DFT results

compound, symmetry, case, theory, remark, substitution energy [eV]
tungsten molybdenum sulfide (WMoS4), P-6m2, "Nb_W defect, 1 of 4 replaced", GGA-PBEsol, doubtful: it includes the strain energy of another functional's geometry, -0.57
titanium molybdenum nitride (TiMo3N4), P-6m2, "Sb_Mo defect (site 2 of 2), 1 of 12 replaced", r²SCAN, -, 4.95
Te, P3_121, "I_Te defect, 1 of 27 replaced", WC, doubtful: it includes the strain energy of another functional's geometry, -0.02
GeSe2, Fdd2, "Sb_Ge defect (site 1 of 2), 1 of 12 replaced", PBE+D3(BJ), doubtful: it includes the strain energy of another functional's geometry, 0.75
Al5As4Sb, I-4, "Sn_Sb defect, 1 of 4 replaced", GGA-PBE, -, 1.57
Mg2Zn4S3Se3, P3m1, "Cu substituting for Zn (site 2 of 4), 1 in 12", GGA-PBEsol, -, 1.78
sulvanite Cu3NbS4, P-43m, "Ta substituting for Nb, 1 in 4", r²SCAN+SOC, -, -0.03
GeBiSbTe4, R3m, "Ga_Ge defect, 1 of 4 replaced", r²SCAN+rVV10, doubtful: it includes the strain energy of another functional's geometry, -0.23
CuAlTe2, R-3m, "Zn substituting for Cu, 1 in 7", GGA-PBEsol, -, -0.45
scandium indium nitride (ScInN2), R-3m, "Al_Sc defect, 1 of 7 replaced", PET-MAD-S 1.6 (machine-learned potential), -, 2.43
SnSi5C6, P3m1, "P_C defect (site 1 of 6), 1 of 18 replaced", GGA-PBEsol, doubtful: it includes the strain energy of another functional's geometry, 1.64
NbSSe, -, "Bi substituting for Se in a sheet, 1 in 12", MACE-MPA-0 (machine-learned potential), -, 1.26
tantalum tungsten nitride (TaW2N3), P-6m2, "S_N defect (next to 6 W), 1 of 12 replaced", PET-MAD-S 1.6 (machine-learned potential), -, 1.45
C54 TiSi2, Fddd, "Mo substituting for Ti, 1 in 12", GGA-PBEsol, -, 0.17
barium platinum silicide (BaPtSi3), I4mm, "La_Ba defect, 1 of 5 replaced", r²SCAN, -, -1.25
yttrium aluminum nitride (Y3AlN4), R-3m, "C_N defect (next to 6 Y), 1 of 16 replaced", MACE-MPA-0+D3(BJ) (machine-learned potential), -, 3.89